Simulation summary

We ran DFT-r2SCAN on EuYSi4N7 [P63mc] and found that its effective mass of electrons is 0.51 m0. When C4H12O3P2 [C2/c] is calculated with r2SCAN+rVV10, the elastic tensor component C44 is 8.5 GPa, the elastic tensor component C55 is 10.3 GPa, the elastic tensor component C66 is 6.5 GPa, the elastic tensor component C15 is 0.1 GPa, the elastic tensor component C25 is -2.6 GPa and the elastic tensor component C35 is -5.4 GPa. When TlSrHoCl6 [P-31c] is calculated with DFT-HSE06 (remark: 4f levels left out), the computed energy gap is 5.40 eV. We ran r2SCAN+U on triclinic Cr2O8Sr3 [P1] and found that its dNN(Cr–O) is 1.68 Å and its dNN(Sr–O) is 2.43 Å.